{"formula": "K2MnCl4Br2", "sg": "I4/mmm", "xc": "r²SCAN+rVV10", "remark": "doubtful", "hole mass (harmonic mean over directions) [m_e]": 1.375}
{"formula": "Ba2 Cs1 F5", "sg": "I4/mmm, no. 139", "xc": "r²SCAN+rVV10+SOC", "volume [Å³ per atom]": 21.0}